Simulation summary

DFT-PBEsol predicts that SnSi$_{4}$C$_{5}$ in R3m has an elastic stiffness coefficient c$_{13}$ of 60.71 GPa, an elastic stiffness coefficient c$_{33}$ of 493.6 GPa, an elastic stiffness coefficient c$_{44}$ of 121.4 GPa, a Hill-averaged Poisson ratio of 0.196, an estimated Vickers hardness (empirical correlation) of 22.75 GPa and a speed of sound (longitudinal, polycrystalline) of 9.696 km/s. DFT-HSE06 predicts that RaSrSTe in R3m has an elastic stiffness coefficient c$_{13}$ of 26.08 GPa, an elastic stiffness coefficient c$_{33}$ of 61.33 GPa, an elastic stiffness coefficient c$_{44}$ of 28.54 GPa, a Hill-averaged Poisson ratio of 0.257, a speed of sound (longitudinal, polycrystalline) of 3.490 km/s and a transverse elastic wave velocity in the polycrystal of 1.997 km/s. DFT-r2SCAN gives Au2AlFeO4 in R-3m an elastic stiffness coefficient c$_{13}$ of 113.9 GPa, an elastic stiffness coefficient c$_{33}$ of 490.0 GPa, an elastic stiffness coefficient c$_{44}$ of 30.68 GPa, a largest on-site spin moment of 3.998 μB, a Hill-averaged Poisson ratio of 0.343 and a speed of sound (longitudinal, polycrystalline) of 5.209 km/s. DFT-PBEsol predicts that Co$_{6}$NiGe$_{4}$ in P3m1 has an elastic stiffness coefficient c$_{13}$ of 105.9 GPa, an elastic stiffness coefficient c$_{33}$ of 301.7 GPa, an elastic stiffness coefficient c$_{44}$ of 57.34 GPa, a largest on-site spin moment of 1.041 μB, a Hill-averaged Poisson ratio of 0.344 and a speed of sound (longitudinal, polycrystalline) of 5.628 km/s.